Computed values

Formula & Space group & Case & Theory & Remark & Ionization potential (IP) [eV] \\
\hline
AgInTe$_{2}$ (silver indium ditelluride) & #33 & (010) surface plane, 13.6 Å film & LDA & - & 5.22 \\
AcCN$_{2}$F(010) & #11 & 12.3 Å film & mBEEF & - & 4.95 \\
GeS (germanium(II) sulfide) & - & point defect In$_\text{Ge}$ in a sheet, 1 in 16 & r2SCAN & doubtful & 6.25 \\
AgHg$_{2}$AlS$_{4}$ (silver mercury aluminum sulfide) & #121 & (100) surface plane, 14.4 Å film & PBEsol & - & 6.27 \\
Hg$_{3}$S$_{2}$Te(010) & #9 & 19.4 Å film & MS-PBEl & - & 5.15 \\
scheelite-type LuLF(101) & - & 9.2 Å film & LDA & - & 8.24 \\
CoPSe (cobalt phosphoselenide) & #61 & (001) surface plane, 16.6 Å film & WC & - & 4.81 \\
Li$_{2}$CaAg$_{2}$As$_{2}$ (lithium calcium silver arsenide) & #166 & (10-11) surface plane, 11.2 Å film & GAM & - & 3.45 \\